First-principles data

Within r²SCAN+rVV10, a C atom (in C3H7O; bonded to 3 H and C; C-C 1.52 Å) of reacted iPrOH (split into C3H7O (on Al) and H (on N)) on pristine AlN (10-10) facet (coverage 1.08 per nm²) (remark: other products may be lower) is found to have a bond distance R(C–H) of 1.09 Å and a height above the topmost non-hydrogen atom of the adsorbate-free surface of 4.1 Å.
Within r²SCAN+rVV10, a C atom (in C6H16HfN2; bonded to 2 H, N and C; one of 2 alike) of the adsorbed product of the step O-H* + O-Hf(NEtMe)3* → (O)2Hf(NEtMe)2* + HNEtMe (earlier: Hf(NEtMe)4 binds at O-H and loses NEtMe as HNEtMe) on Si(100)-(2×1), with one OH and one H on each dimer, and every OH on the same side of the row (coverage 0.85 per nm²) (remark: the product may have lower forms) is found to have a bond distance R(C–H) of 1.10 Å, a bond distance R(C–N) of 1.45 Å, a d(C–C) of 1.52 Å and a height above the topmost non-hydrogen atom of the adsorbate-free surface of 2.5 Å.
Within r²SCAN+rVV10, a C atom (in C4H12NO3Si; bonded to 2 H, O and Si) of the adsorbed product of the step O-SiMe2(NMe2)* + O3 → O-SiMe(NMe2)(CH2-OOOH)* (earlier: SiMe2(NMe2)2 binds at O-H and loses NMe2 as HNMe2) on α-cristobalite SiO2(101) with 4.9 single silanols per nm² (coverage 0.61 per nm²) (remark: the product may have lower forms) is found to have a bond distance R(C–H) of 1.10 Å, a bond distance R(C–O) of 1.41 Å, a bond distance R(C–Si) of 1.89 Å and a height above the topmost non-hydrogen atom of the adsorbate-free surface of 2.2 Å.
Within r²SCAN+rVV10, a C atom (in C5H9N2, which has no bond to the surface; bonded to H and 2 N) of reacted 1,3-dimethylimidazol-2-ylidene (turned into C5H9N2 (with H from the slab, with no bond to the surface)) on O-terminated TiN(111) (1 ML of O on the sites of the next N layer, with H on one third of the O atoms) (coverage 1.08 per nm²) (remark: an idealized termination; other products may be lower) is found to have a bond distance R(C–H) of 1.08 Å, a bond distance R(C–N) of 1.33 Å and a height above the topmost non-hydrogen atom of the adsorbate-free surface of 2.5 Å.
Within r²SCAN+rVV10, a C atom (in CH3Ga; bonded to 3 H and Ga) of reacted GaMe3 (split into CH3Ga (on Ru), CH3 (on Ru) and CH3 (on Al and Ru)) on pristine RuAl (110) facet (coverage 1.00 per nm²) (remark: other products may be lower) is found to have a bond distance R(C–H) of 1.09 Å, a bond distance R(C–Ga) of 1.95 Å and a height above the topmost non-hydrogen atom of the adsorbate-free surface of 3.9 Å.
Within r²SCAN+rVV10, a C atom (bonded to H and 2 C, and to Al of the surface) of intact adsorbed benzene on clean (0001)-oriented α-Al2O3 surface (coverage 0.73 per nm²) is found to have a bond distance R(C–H) of 1.09 Å, a d(C–C) of 1.40 Å, a r(C_ads–Al_surf) of 2.28 Å and a height above the topmost non-hydrogen atom of the adsorbate-free surface of 2.6 Å.
A C atom (in C8H13Pt; bonded to H, 2 C and Pt; one of 4 alike) of reacted Pt(MeCp)Me3 (split into C8H13Pt (on Si) and CH3 (on Si)) on clean NiSi(010) (Pnma setting, b the shortest axis) (coverage 0.89 per nm²) was studied in r²SCAN+rVV10 (remark: the thin slab distorts; the surface is metastable, as it has a lower form; other products may be lower), where its bond distance R(C–H) equals 1.08 Å, its C-C bond length (min) equals 1.42 Å, its longest C–C bond length equals 1.43 Å, its bond distance R(C–Pt) equals 2.39 Å and its height above the topmost non-hydrogen atom of the adsorbate-free surface equals 4.8 Å.
A C atom (in C6H13S; bonded to 2 H, C and S) of reacted HexSH (split into C6H13S (on Ru) and H (on Ru)) on bare Ru(0001) (coverage 0.99 per nm²) was studied in r²SCAN+rVV10 (remark: other products may be lower), where its bond distance R(C–H) equals 1.09 Å, its d(C–C) equals 1.52 Å, its bond distance R(C–S) equals 1.85 Å and its height above the topmost non-hydrogen atom of the adsorbate-free surface equals 3.5 Å.